| Compound | Space group | Case | experiment | Functional | Remark | Energy of formation [eV per atom] |
|---|---|---|---|---|---|---|
| tetragonal Li4SrSe2I2 | P4/mmm, #123 | - | - | GGA-PBEsol | - | -1.38 |
| Ga5Al3Se8 | P3m1 | - | - | PET-OMAD-S+D3(BJ) (machine-learned potential) | - | -0.55 |
| trigonal Ta2HfNbCo6Ge2 | P3m1, #156 | - | - | r²SCAN | doubtful: it includes the strain energy of another functional's geometry | -0.27 |
| hexagonal ordered WS1.5Se0.5 | P-6m2, #187 | P-6m2 ordering, 20% unlike pairs | - | LDA | doubtful: it includes the strain energy of another functional's geometry | -0.91 |
| tetragonal AgSrAs | P42/mmc, #131 | - | - | PET-OMAD-S (machine-learned potential) | - | -0.51 |
| monoclinic HfTaNb5N7 | Cm, #8 | - | - | GGA-PBE | - | -1.30 |
| orthorhombic Cd3BeZnSeTe4 | C222, #21 | - | - | PET-OMat-S (machine-learned potential) | - | -0.46 |
| monoclinic ordered W0.5Mo0.5O3 | P21/m, #11 | P21/m ordering, 0% unlike pairs | - | revTPSS | doubtful: it includes the strain energy of another functional's geometry | -1.85 |
| monoclinic ordered InP0.5As0.5 | Cm, #8 | - | - | GGA-PBE | doubtful: it includes the strain energy of another functional's geometry | -0.24 |
| rhombohedral Li8GeO6 | R-3, #148 | - | - | SevenNet-l3i5 (machine-learned potential) | - | -1.86 |
| tetragonal Ba3Ti2SnO9 | P4/mmm, #123 | - | - | SevenNet-l3i5 (machine-learned potential) | - | -2.78 |
| rutile SnO2 | P42/mnm, #136 | - | formation enthalpy -580.8 kJ/mol (298 K, combustion calorimetry) | WC | doubtful: it includes the strain energy of another functional's geometry | -1.75 |
| tetragonal YPd2B2C | I4/mmm, #139 | - | - | GGA-PBEsol | - | -0.54 |
| MoTaS2Se2 | P3m1 | - | - | GGA-PBEsol | doubtful: it includes the strain energy of another functional's geometry | -0.91 |
| cubic RbGeBr3 | Pm-3m, #221 | - | - | GGA-PBEsol | - | -1.21 |
| trigonal InGa2Al3N6 | P31m, #157 | - | - | PET-MAD-S 1.6 (machine-learned potential) | - | -1.04 |
| monoclinic TaMnPb2Si2 | C2/m, #12 | - | - | SCAN | doubtful: it includes the strain energy of another functional's geometry | 0.33 |
| 2H-CuInO2 | - | - | - | r²SCAN | doubtful: it includes the strain energy of another functional's geometry | -1.35 |
| tetragonal YInN2 | P4/mmm, #123 | - | - | RPBE | - | -0.71 |
| rhombohedral MgSiP2 | R-3m, #166 | - | - | PBE+D3(BJ) | doubtful: it includes the strain energy of another functional's geometry | -0.29 |
| monoclinic LaTaO4 | P2/c, #13 | - | - | MACE-MPA-0 (machine-learned potential) | - | -3.43 |
| orthorhombic B3Sb2As | Imm2, #44 | - | - | rev-vdW-DF2 | - | 0.32 |
| ZrSi3C4 | P3m1 | - | - | GGA-PBE | doubtful: it includes the strain energy of another functional's geometry | -0.11 |
| Nb2S3Se | P-6m2 | - | - | optB88-vdW | doubtful: it includes the strain energy of another functional's geometry | -1.26 |